HSE06 on r²SCAN geometries predicts that a Ga atom (neighbours O at 1.82, 1.84, 1.84 and 1.90 Å; H at 2.16 Å; nearest metal Ga at 2.93 Å; 2.16 Å from the defect) at interstitial H (charge 0; as H on metal; nearest metals Zn at 1.9 Å, Ga at 2.2 Å, Ga at 2.8 Å, Ga at 2.9 Å and Ga at 3.0 Å) in amorphous gallium zinc oxide with an atomic Ga:Zn ratio of 5:1 (remark: a learned potential made the glass; this method's Ga and In couplings were 30 to 70% too small in two measured radicals; the isotropic part lacks core polarization; this form is never the stable one in HSE06) has an isotropic average Tr(A)/3 of the ⁶⁹Ga hyperfine tensor of -96.0 MHz, a smallest-magnitude ⁶⁹Ga A-tensor principal value of -84.0 MHz, a principal value of A(⁶⁹Ga) with the second-largest magnitude of -102 MHz and a ⁶⁹Ga HFC tensor principal value of greatest magnitude of -103 MHz.

LAK on r²SCAN geometries gives a Ga atom (neighbours O at 1.81, 1.84, 1.86 and 1.91 Å; nearest metal Zn at 3.10 Å; 2.97 Å from the defect) at interstitial H (charge 0; as H on metal; nearest metals Zn at 1.6 Å, In at 2.0 Å, Zn at 2.5 Å, Zn at 2.7 Å and Ga at 3.0 Å) in amorphous InGaZnO4 (a-InGaZnO4) (remark: a learned potential made the glass; the structure isn't a minimum in HSE06; the isotropic part lacks core polarization; this form is never the stable one in HSE06) an isotropic average Tr(A)/3 of the ⁶⁹Ga hyperfine tensor of -28.0 MHz, a smallest-magnitude ⁶⁹Ga A-tensor principal value of -26.9 MHz, a principal value of A(⁶⁹Ga) with the second-largest magnitude of -28.0 MHz and a ⁶⁹Ga HFC tensor principal value of greatest magnitude of -29.1 MHz.

LAK on r²SCAN geometries predicts that a Ga atom (neighbours O at 1.81, 1.87, 1.97 and 2.17 Å; nearest metal Ga at 2.98 Å; 1.86 Å from the defect) at an O vacancy (charge +1; the missing O was bonded to 3 Ga; nearest metals Ga at 1.7 Å, Ga at 1.9 Å, Ga at 2.5 Å, Ga at 3.0 Å and Ga at 3.5 Å) in amorphous Ga2O3 (a-Ga2O3) (remark: not checked against measurements; a learned potential made the glass; the isotropic part lacks core polarization; this form is never the stable one in HSE06) has an isotropic average Tr(A)/3 of the ⁶⁹Ga hyperfine tensor of 602 MHz, a smallest-magnitude ⁶⁹Ga A-tensor principal value of 555 MHz, a principal value of A(⁶⁹Ga) with the second-largest magnitude of 559 MHz and a ⁶⁹Ga HFC tensor principal value of greatest magnitude of 692 MHz.

HSE06 on r²SCAN geometries predicts that a Ga atom (neighbours O at 1.80, 1.81, 1.83 and 1.89 Å; nearest metal Zn at 3.00 Å; 4.66 Å from the defect) at an O vacancy holding one H (charge 0; as H on metal; the missing O was bonded to 3 Ga; nearest metals Ga at 1.6 Å, Ga at 2.1 Å, Ga at 2.1 Å, Zn at 3.4 Å and Ga at 3.5 Å) in amorphous Ga-Zn oxide (Ga:Zn = 2:1) (remark: not checked against measurements; a learned potential made the glass; this method's Ga and In couplings were 30 to 70% too small in two measured radicals; the isotropic part lacks core polarization; this form is never the stable one in HSE06) has an isotropic average Tr(A)/3 of the ⁶⁹Ga hyperfine tensor of 51.9 MHz, a smallest-magnitude ⁶⁹Ga A-tensor principal value of 48.2 MHz, a principal value of A(⁶⁹Ga) with the second-largest magnitude of 48.6 MHz and a ⁶⁹Ga HFC tensor principal value of greatest magnitude of 58.8 MHz.